Calculated properties

a Si vacancy near the interface of SiO2 on Si0.75Ge0.25(001) strained to Si, 5.0 Å into the Si0.75Ge0.25 from interface 1, at a site bonded to 1 Ge + 3 Si
functional: DFT-HSE06
remark: one site in one model; not converged with the cell's size; this method missed its lab check; includes rebonding
Franck–Condon (vertical) charge transition level, -1 → -2, above the Si0.75Ge0.25 valence band edge: 1.04 eV
relaxation energy after the vertical transition from charge -1 to -2: 0.31 eV
Franck–Condon (vertical) charge transition level, -2 → -1, above the Si0.75Ge0.25 valence band edge: 0.57 eV
relaxation energy after the vertical transition from charge -2 to -1: 0.16 eV
mass-weighted structural difference between the equilibrium geometries in charge states -1 and -2: 3.4 amu^½ Å